First-principles data

AgCl(100), reaction Ag* + CO(g) → Ag(CO)* at a top Ag atom (originally bonded to 4 Cl), surface area of 1.81 nm² per cell by HSE06-D3(BJ)//r2SCAN+rVV10 (remark: not checked against measurements; the whole slab distorted, so it may not be the real surface) → ligand uptake energy (negative = exothermic) -0.42 eV
one lead atom on an unsupported, defect-free monolayer of 1T-PtS$_{2}$ by r2SCAN+rVV10 (remark: this method missed its lab check; may not be converged) → E$_{b}$ at the lowest-energy site, relative to the free atom (positive = bound) 1.62 eV, transition-state energy for penetration relative to the free atom 2.01 eV, formation energy at the most stable site, referenced to bulk Pb 1.48 eV, E$_{f}$ of the penetration transition state (μ_Pb = bulk Pb) 5.11 eV
c-elemental silicon, carbon interstitial defect next to a substitutional aluminum atom, net magnetization 0 μB (q = +1), 1 μB (q = 0), metastable geometry for q = +1 by r2SCAN (remark: the same atoms are lower as another defect; one charge would lose its carrier to a band; this method missed its lab check) → (0/+1) level relative to the valence band maximum -0.20 eV, (0/+1) level's depth below the conduction band minimum 0.98 eV
clean β-Si$_{3}$N$_{4}$(0001) surface, C atom (bonded to H and 2 C, and to N of the surface) of intact adsorbed Ru(EtCp)2, 0.67 nm⁻² coverage by r2SCAN+rVV10 (remark: the surface is metastable, as it has a lower form; partly dissociated, with a bond stretched by over 18%) → d(C–H) 1.10 Å, carbon–carbon bond length 1.56 Å, d(C–N_surf) 1.47 Å, vertical distance above the highest heavy atom of the adsorbate-free surface 1.1 Å
the reactant complex of the gas-phase ligand exchange Ta((CH3)3CN)(N(CH3)2)3 + SiH2Cl2 → TaH((CH3)3CN)(N(CH3)2)2 + SiHCl2N(CH3)2, singlet by ωB97M-V//ωB97X-D3(BJ) (remark: not checked against measurements) → enthalpy change from the free reactants at 298 K -40.0 kJ/mol
amorphous In-Ga-Zn-O (In:Ga:Zn = 2:3:1), In atom (bonded to 5 O at 2.07 to 2.17 Å) (the lower in coupling of 2 such), defect-free quenched configuration #5 by HSE06 on r2SCAN geometries (remark: such values missed their lab check, which had only other elements; a learned potential made the glass; the sign means little, as η is near 1) → ¹¹⁵In nuclear quadrupole coupling constant (C_Q) -154 MHz
amorphous InGaZnO4, H atom (neighbours Zn at 1.70 Å (which has 4 O), Zn at 1.86 Å (4 O); nearest O at 2.69 and 2.71 Å) at an O vacancy holding one H (charge 0; as H on metal; the missing O was bonded to 1 In, 1 Ga and 2 Zn; nearest metals Zn at 2.0 Å, Zn at 2.0 Å, Ga at 2.5 Å, In at 2.6 Å and Ga at 3.3 Å) by HSE06 on r2SCAN geometries (remark: not checked against measurements; a learned potential made the glass; this form is never the stable one in HSE06) → ¹H isotropic hyperfine coupling constant 5.0 MHz, ¹H HFCC (smallest-magnitude principal component) 4.0 MHz, middle eigenvalue of the ¹H hyperfine matrix (ordered by magnitude) 4.2 MHz, ¹H A-tensor principal value (largest by absolute value) 6.7 MHz
monoclinic hafnium(IV) oxide, tungsten on the hafnium site next to tin on the hafnium site, charge -2, spin 1, about C1 symmetry, nucleus: Hf with 7 O at 2.04 to 2.24 Å, 3.39 Å from the atom with the most spin by r2SCAN on HSE06 geometries (remark: hardly checked against measurements for such a metal; the isotropic part lacks core polarization) → Hf-177 isotropic HFCC 8.80 MHz, axial part (A∥ − A$_{iso}$)/2 of the ¹⁷⁷Hf hyperfine tensor 0.22 MHz
fluorinated β-phase Ga$_{2}$O$_{3}$(010) with 11.6 F per square nanometre, ligand transfer F* + SiF3Cl → Cl* + SiF4, which hands Cl to a top Ga atom (originally bonded to 3 F and 2 O), surface area of 1.37 nm² per cell by rev-vdW-DF2//r2SCAN+rVV10 (remark: not checked against measurements; the surface is metastable, as it has a lower form) → energy of the deepest minimum found relative to the separated reactants -1.24 eV
a single Mo adatom on Al(111) with Ta in a quarter of its top layer by RPBE (remark: not checked against measurements; the added element's arrangement is assumed) → activation energy for adatom hopping along the easiest direction 1.128 eV, surface exchange barrier 1.128 eV
(0001) facet of hexagonal wurtzite ZnO hydroxylated to 5.6 bridging OH sites per nm², band of the Zn-O stretch of OH bonded to Mo and Zn (one mode per cell) at the reacting site after the step O-H* + MoO2Cl2 → O-MoO2Cl* + HCl, in-plane cell area of 1.1 nm² by PBEsol (remark: not checked against measurements; the slab has an unscreened polarization field; the product may have lower forms) → absolute IR intensity A per cell (E-field perpendicular to the surface) 4.1 km/mol
H interstitial in amorphous In-W-O (In:W = 5:1), average over sites by HSE06 (remark: a learned potential made the glass; not checked against measurements) → hydride-to-hydroxyl conversion energy at charge -1 with two electrons trapped beside the OH -0.81 eV
a single In adatom at an A step (with a square microfacet) of Zn(0001) by transition-state theory on r2SCAN+rVV10 (remark: this method missed its lab check on barriers; only a scale, as the barrier is under 3 kT) → k$_{hop}$,down per path (T = 400 °C) 7.1e+10 s⁻¹
monoclinic Al$_{7}$BN$_{8}$ [Cm, no. 8], bismuth on the aluminum site, ordered alloy, 4b site with 4 N nearest neighbors at an average distance of 1.88 Å, under the growth conditions most favorable for the defect, Δμ_Bi = 0 eV and Δμ_Al = -2.23 eV relative to the elemental phases by r2SCAN with HSE06 band edges (remark: the host itself is unstable; the chemical potentials are unsure; an unsure finite-size correction; not checked against measurements) → E$_{f}$(q = -4, E$_{F}$ = E$_{VBM}$) 25.34 eV
Ru [P63/mmc], dissolved Rh by r2SCAN (remark: this method missed its lab check on differences between solutes) → equilibrium activation energy for diffusion by the vacancy mechanism, relative to its most stable site 5.04 eV
4H-carborundum [P6$_{3}$mc, no. 186], magnesium on the silicon site next to magnesium on the silicon site, kk configuration on Si sites, total magnetic moment 2 μ_B for q = -2 and 1 μ_B for q = -3 by DD-r2SCAN (remark: the spin is unsure; the pair isn't bound at some charges) → ΔQ in the one-dimensional configuration coordinate diagram (-2/-3) 0.76 amu^½ Å, largest single-atom relaxation between charge states -2 and -3 0.07 Å